Simulation summary

RbKSbF5 (Cmcm) was studied in hybrid DFT (HSE06), where its static permittivity equals 6.8.
Within r2SCAN's bands fitted to HSE06's (with spin-orbit coupling), SrBi2O6 (P-31m) is found to have a band gap of the bands used, in HSE06 with spin-orbit coupling of 2.84 eV.